Rb2ZnTe2 in Ibam was studied in r2SCAN+rVV10, where its magnitude of the Zn quadrupole coupling constant equals 1.99 MHz, its highest pure quadrupole resonance frequency of zinc equals 0.554 MHz, its electric field gradient V_zz at Te equals -21.9 ×10²¹ V/m² and its η_Q(Te) equals 0.18.

niobium(V) oxybromide in P-421m was studied in r2SCAN+rVV10, where its number of 4d electrons per niobium atom in filled states equals 3.0, its centre of gravity of the occupied Nb 4d states with respect to the top of the valence band equals -3.03 eV, its number of 2p electrons per oxygen atom in filled states equals 4.7, its centre of gravity of the occupied O 2p states with respect to the top of the valence band equals -3.17 eV, its number of 4p electrons per bromine atom in filled states equals 5.2 and its centre of gravity of the occupied Br 4p states with respect to the top of the valence band equals -1.44 eV.

Within DFT (r2SCAN), Th2BeC2 in I4/mmm is found to have an intraband plasma frequency of 5.16 eV, an rms Fermi velocity ⟨v_F²⟩^(1/2) of 5.89 ×10⁵ m/s, a ρλ of 11.7 ×10⁻¹⁶ Ω m², a minimum unscreened plasma frequency of 4.56 eV, a max. plasma freq. of 6.19 eV and a resistivity scaling figure of merit ρλ for the best axis of 7.99 ×10⁻¹⁶ Ω m².

ScAgBi2 in P4/nmm was studied in r2SCAN+rVV10, where its optical reflectivity R at 450 nm equals 57 %, its optical reflectivity R at 550 nm equals 60 %, its optical reflectivity R at 633 nm equals 59 % and its optical reflectivity R at 650 nm equals 60 %.

Within DFT (r2SCAN), Ca4Ag3In in Pmm2 is found to have an avg. Bader charge (Ca) of 1.34 e, an avg. Bader charge (Ag) of -1.35 e and an avg. Bader charge (In) of -1.32 e.

Mg4Ni5Sb4 in R3m was studied in DFT (r2SCAN), where its mean Mg Bader volume equals 5.8 Å3, its mean Ni Bader volume equals 17.1 Å3 and its mean Sb Bader volume equals 28.3 Å3.

Within r2SCAN+rVV10, C8H13NO7 in P-1 is found to have an avg. Bader charge (C) of 0.73 e, an avg. Bader charge (H) of 0.30 e, an avg. Bader charge (O) of -1.24 e and an avg. Bader charge (N) of -1.14 e.

NiAuZn in P21/m was studied in DFT (r2SCAN), where its formation enthalpy equals -0.14 eV atom⁻¹.

LaCu3Al2 in Cmmm was studied in DFT (r2SCAN), where its C44 equals 68.7 GPa, its C55 equals 57.7 GPa and its C66 equals 49.2 GPa.

Ti3Ge in Pmmn was studied in DFT (r2SCAN), where its (ρλ)_max (worst transport axis) equals 27.6 ×10⁻¹⁶ Ω m².

Within DFT (r2SCAN), BaIn4Sn2 in P42/mnm is found to have a magnitude of the In quadrupole coupling constant of 54.9 MHz, a highest pure quadrupole resonance frequency of indium of 9.15 MHz, an electric field gradient V_zz at Sn of -13.7 ×10²¹ V/m² and a η_Q(Sn) of 0.02.

PdAg8Au3 in P2/m was studied in DFT (r2SCAN), where its bulk modulus equals 121 GPa.

NaBi2US6 in R3 was studied in r2SCAN+rVV10, where its mean atomic volume equals 26.0 Å^3/atom.

MoP2O7 in C2 was studied in r2SCAN+U shifted to the HSE06 gap, where its RI (long-wavelength limit) equals 1.86, its electronic part of the relative permittivity (ε_el) equals 3.47, its index of refraction at 589 nm equals 2.04, its birefringence Δn at long wavelengths equals 0.056, its double refraction for 589 nm light equals 0.169 and its energy at which direct absorption first reaches 1 per micrometre equals 2.07 eV.

Na3SiTe3 in P21/c was studied in r2SCAN+rVV10 shifted to the HSE06 gap, where its RI (long-wavelength limit) equals 2.39, its electronic part of the relative permittivity (ε_el) equals 5.73, its index of refraction at 589 nm equals 2.61, its birefringence Δn at long wavelengths equals 0.145, its double refraction for 589 nm light equals 0.168 and its energy at which direct absorption first reaches 1 per micrometre equals 2.83 eV.

La4IrS3 in I4/mmm was studied in r2SCAN+rVV10, where its σ_abs/V for a small spherical nanoparticle in water at λ = 400–700 nm equals 14 μm²/μm³ and its σ_abs/V for a small spherical nanoparticle in water at λ = 700–1350 nm equals 14 μm²/μm³.

Within r2SCAN+U+rVV10, CsTiI2Cl in Cmcm is found to have a formation enthalpy of -1.62 eV atom⁻¹.

Within DFT (r2SCAN), KH2C10O8S4 in P-1 is found to have a rigidity modulus of 6.8 GPa, an E-modulus of 17.8 GPa, a Poisson's ratio (μ) of 0.30, a crystallographic density D_x of 2.01 g/cm³, a bulk modulus (K) of 12.8 GPa and a universal elastic anisotropy index of 7.4.

YNbON2 in Pmc21 was studied in r2SCAN shifted to the HSE06 gap, where its index of refraction along a at a wavelength of 589 nm equals 3.39, its b-axis refractive index at 589 nm equals 2.97 and its index of refraction along c at a wavelength of 589 nm equals 3.14.

Within DFT (r2SCAN), KLiU2S5 in I4/mcm is found to have a magnitude of the Li quadrupole coupling constant of 0.072 MHz and a highest pure quadrupole resonance frequency of lithium of 0.036 MHz.

Within DFT (r2SCAN), TiTa6Nb in Amm2 is found to have an electric field gradient V_zz at Ti of -0.46 ×10²¹ V/m², a η_Q(Ti) of 0.27, a magnitude of the Ti quadrupole coupling constant of 2.77 MHz, a highest pure quadrupole resonance frequency of titanium of 0.589 MHz, an electric field gradient V_zz at Nb of -2.94 ×10²¹ V/m² and a η_Q(Nb) of 0.15.

Within DFT (r2SCAN), ZrRu6P4 in P-6m2 is found to have an average interband contribution to Im(ε) in the 800–2500 nm range of 28.

Mn2Am2O7 in Fd-3m was studied in r2SCAN+U, where its interband ε_2 at 0.5 eV equals 15, its interband ε_2 at 0.75 eV equals 17, its interband ε_2 at 1 eV equals 9.2, its interband ε_2 at 1.25 eV equals 6.8, its interband ε_2 at 1.5 eV equals 3.5 and its interband ε_2 at 2 eV equals 1.6.

Within DFT (r2SCAN), Sr3Au8In3 in C2/m is found to have a Sr 4d PDOS at E_F (states/eV/Sr atom) of 0.43, an Au 5d PDOS at E_F (states/eV/Au atom) of 0.077, an In 5s PDOS at E_F (states/eV/In atom) of 0.083 and an In 5p PDOS at E_F (states/eV/In atom) of 0.68.

Within hybrid DFT (HSE06), K2Li3F5 in Amm2 is found to have a calculated band-gap energy of 8.62 eV.

Sc2Ti4Ga3N3 in C2/c was studied in DFT (r2SCAN), where its number of 4p electrons per gallium atom in filled states equals 2.4, its occupied Ga 4p band centre relative to E_F equals -3.11 eV, its number of 2p electrons per nitrogen atom in filled states equals 4.1 and its occupied N 2p band centre relative to E_F equals -5.26 eV.

Ta2W3Mo2 in C2/m was studied in DFT (r2SCAN), where its formation enthalpy equals -0.11 eV atom⁻¹.

Within DFT (r2SCAN), Pt8Ga3Ge in Pm is found to have a number of 5d electrons per platinum atom in filled states of 9.0, an occupied Pt 5d band centre relative to E_F of -3.49 eV, a number of 4s electrons per gallium atom in filled states of 1.1, an occupied Ga 4s band centre relative to E_F of -7.84 eV, a number of 4p electrons per gallium atom in filled states of 2.2 and an occupied Ga 4p band centre relative to E_F of -4.76 eV.

Within DFT (r2SCAN), Sc2Pd8Si in Immm is found to have an interband ε_2 at 3 eV of 16 and an interband ε_2 at 5 eV of 8.2.

Within r2SCAN+rVV10, BaSbSe2F in P-1 is found to have a formation enthalpy of -1.94 eV atom⁻¹.

CsRbZn2As2 in P-3m1 was studied in r2SCAN+rVV10, where its avg. Bader charge (Cs) equals 0.72 e, its avg. Bader charge (Rb) equals 0.74 e, its avg. Bader charge (Zn) equals 0.37 e and its avg. Bader charge (As) equals -1.10 e.

Within DFT (r2SCAN), ScNi2Ir in P4/mmm is found to have a size of the spin moment per nickel atom with spin-orbit interaction included of 0.49 μ_B, a size of the spin moment per iridium atom with spin-orbit interaction included of 0.20 μ_B and a total spin magnetic moment with spin-orbit coupling of 0.93 μB per formula unit.